## InTaN₂O (C2/m), at 6 GPa
DFT-PBEsol results
a-axis length: 7.665 Å
lattice parameter b: 7.786 Å
c-axis lattice parameter: 5.340 Å
volumetric mass density: 9.588 g/cc
average nearest-neighbour interatomic distance: 2.042 Å
minimum first-shell distance around Ta: 2.010 Å

## Na₃Gd₃GaAs₄ (P6₃mc)
PBE+U results
a-axis length: 9.506 Å
c-axis lattice parameter: 7.000 Å

## LiW₂O₄ (Fd3̄m), at 6 GPa
DFT-PBEsol results
a-axis length: 8.220 Å
volumetric mass density: 10.49 g/cc
average nearest-neighbour interatomic distance: 1.843 Å
minimum first-shell distance around O: 1.752 Å
longest O–neighbour distance in the first coordination sphere: 1.752 Å
relative volume variation: -2.849 %

## Ba122 (BaFe₂As₂) (I4/mmm), at 20 GPa
DFT-PBEsol results
a-axis length: 3.815 Å
c-axis lattice parameter: 10.92 Å
volumetric mass density: 8.337 g/cc
average nearest-neighbour interatomic distance: 2.409 Å